compound & system & functional & remark & result \\
\hline
α-cristobalite SiO2(101) surface with 4.9 single silanols/nm² & etch step (*O)SiF3 + PF5(g) → *OPF4 + SiF4(g) (PF5 breaking the last Si-O back bond; once the site has reacted with 2 HF), 1.63 nm² cell & r²SCAN+rVV10 & - & ΔZPE‡ (relative to the adsorbed state) 0.03 eV; ΔZPE (separated reactants → TS) 0.05 eV; ZPE correction to E_ads (before reaction) 0.02 eV; ZPVE term in ΔE_r (sep. reactants → sep. products) 0.00 eV \\
low-density a-InGaZnO4 (ρ = 5.24 g/cm³) & O atom (bonded to 1 In and 2 Zn at 1.80 to 2.12 Å), defect-free, quenched sample 6 & r2SCAN & such values missed their lab check; a learned potential made the glass; the sign means little, as η is near 1 & ¹⁷O C_Q 2.60 MHz; η_Q 0.97 \\